hydroxylated monoclinic HfO2(001), with 7.6 bridging OH per nm², reaction O-H* + Hf(NMe2)4 → O-Hf(NMe2)3* + HNMe2 (first ligand exchange), 1.06 nm² cell by RPBE//r²SCAN+rVV10 (remark: r2SCAN+rVV10 missed its lab check on barriers; a barrierless path may exist; a lower path may exist) → overall barrier (largest rise from any state to a later one, desorption included) 1.60 eV
single H atom trapped in an O vacancy in amorphous InGaZnO4, cooled at 270 K/ps, charge state +1, H–Ga bond 1.63 Å, H–In bonds 2.29 and 2.34 Å, shortest H–O distance 2.64 Å by r2SCAN (remark: a learned potential made the glass; this method's wavenumbers just missed their lab check) → highest harmonic wavenumber of H 1572 cm-1, Bader charge of H -0.48 e
Pd2Zn (#62) by optB88-vdW//rev-vdW-DF2 (remark: not checked against measurements; counts from a falsely ferromagnetic state of an element) → formation energy -0.46 eV/atom
cleavage of hydrogen from surface-bound CH3OH, with CH2OH and H both staying adsorbed, on CoSi2(111) terminated by silicon by harmonic transition-state theory on RPBE//rev-vdW-DF2 → log10 of the forward rate constant in s⁻¹ (200 °C) -3.2, log10 of the forward rate constant in s⁻¹ (300 °C) -0.6, log10 of the forward rate constant in s⁻¹ (400 °C) 1.2, log10 of the backward rate constant in s⁻¹ (300 °C, per site at unit coverages) 0.6, log10 of the reaction probability per collision from the gas (300 °C) -16.8
the reaction CH3OH* → CH3* + OH* on Si-terminated tetragonal WSi2(112) by rev-vdW-DF2 (remark: a structure isn't fully relaxed) → C-O distance in the transition state (breaking bond) 2.19 Å, magnitude of the transition state's imaginary frequency (rigid slab) 226 cm-1, net Bader charge on the adsorbate in the transition state -0.60 e, zero-point correction to the forward barrier -0.17 eV
AlCl* → Al* + Cl* step on the (111) surface of Al3Sc with mixed Al/Sc termination by harmonic transition-state theory on optB88-vdW//rev-vdW-DF2 (remark: the same calculation in rev-vdW-DF2 missed its lab check on barriers) → log10 of the forward rate constant in s⁻¹ (200 °C) 10.5, log10 of the forward rate constant in s⁻¹ (300 °C) 10.8, log10 of the forward rate constant in s⁻¹ (400 °C) 11.1, log10 of the backward rate constant in s⁻¹ (300 °C, per site at unit coverages) 10.3, log10 of the reaction probability per collision from the gas (300 °C) 0.0
reaction Al(iPr-amd)(CH3)* → Al(CH3)* + iPr-amd* on Al-terminated θ-CuAl2(001), iPr-amd: N,N'-diisopropylacetamidinate by rev-vdW-DF2 (remark: the saddle has no imaginary mode on a rigid slab) → Al-N distance in the transition state (breaking bond) 3.33 Å, zero-point correction to the forward barrier -0.03 eV
V_O in a-In-Ga-Zn-O (In:Ga:Zn = 4:2:3), structure 6, 168 atoms per cell by HSE06 (relaxed in HSE06) + transition-state theory with r²SCAN prefactors (remark: a learned potential made the glass; not checked against measurements; corrected for the glass's own relaxation) → log10 of the defect's diffusivity in cm²/s (at 100 °C, Fermi level at the conduction band minimum, with trapping at charge 0) -17.4, log10 of the defect's diffusivity in cm²/s (at 200 °C, Fermi level at the conduction band minimum, with trapping at charge 0) -13.8, log10 of the defect's diffusivity in cm²/s (at 300 °C, Fermi level at the conduction band minimum, with trapping at charge 0) -11.6, log10 of the defect's diffusivity in cm²/s (at 400 °C, Fermi level at the conduction band minimum, with trapping at charge 0) -10.1
anatase TiO2 with 2 Y for Ti and 1 Mo for Ti in 8 formula units, lowest arrangement found, stress-free, space group P1, the ideal anatase cell's axes a ≤ b, single domain at 0 K and fixed strain by PBEsol (remark: the same calculation in r2SCAN+rVV10 missed its lab check; the anatase cell is partly reconstructed; the cell is polar, so this may be a frozen ferroelectric's response) → lowest principal static permittivity 17.1, middle principal static permittivity 32.7, highest principal static permittivity 54.5
Al3Y (#194), Al_{i} defect, most stable open-site configuration found, dumbbells excluded by r²SCAN + dilute-defect thermodynamics (remark: not checked against measurements) → effective (Arrhenius) formation energy at 300 °C (stoichiometric crystal) 3.33 eV, effective (Arrhenius) formation energy at 300 °C (0.2 at.% excess Al) 2.92 eV, effective (Arrhenius) formation energy at 300 °C (0.2 at.% excess Y) 4.08 eV
Si0.5Ge0.5(100)-2×1 surface with one hydrogen atom bonded to each end of every dimer, reaction Ge-H* + Ru(tmm)(CO)3 → Ge-Ru(CO)3(tmm·H)* (Ru(tmm)(CO)3 = tricarbonyl(trimethylenemethane)ruthenium), A = 1.22 nm², P = 10 Pa by transition-state theory on optB88-vdW//r²SCAN+rVV10 (remark: r2SCAN+rVV10 missed its lab check on sticking probabilities; from a constrained structure, not a true saddle; one random arrangement of the alloy; with estimated vibrations) → Arrhenius activation energy of the reaction from the adsorbed state (250 °C) 1.40 eV, log10 of the rate constant of the reaction from the adsorbed state in s⁻¹ (250 °C) -1.3, log10 of the reverse rate constant in s⁻¹ (250 °C) -5.7, log10 of the reaction probability per collision (250 °C) -13.8
Ru (0001), bare, reaction SiMe2(NMe2)2 → SiMe2(NMe2)* + NMe2* (SiMe2(NMe2)2 = bis(dimethylamino)dimethylsilane), A = 1.01 nm², P = 10 Pa by transition-state theory on r²SCAN+rVV10 (remark: this method missed its lab check on sticking probabilities; the product can fall back, so it assumes a further step that takes 1 s; with estimated vibrations) → log10 of the net rate per site in s⁻¹, ignoring competing reactions (150 °C) 3.7, log10 of the net rate per site in s⁻¹, ignoring competing reactions (250 °C) 2.9, log10 of the net rate per site in s⁻¹, ignoring competing reactions (350 °C) 2.0, log10 of the net rate per site in s⁻¹, ignoring competing reactions (450 °C) -0.4